Crystal & Space group & Functional & Bulk modulus [GPa] \\
\hline
Ag$_{2}$TaNbO$_{6}$ & R-3 & MACE-MPA-0+D3(BJ) (machine-learned potential) & 180 \\
Fe2CoPd & P2/m & EAM (force field) & 157 \\
CdZnTe$_{2}$ & I-42d & PBEsol & 46 \\
K$_{2}$Na$_{2}$OCl$_{2}$ & I4/mmm & SevenNet-l3i5 (machine-learned potential) & 18 \\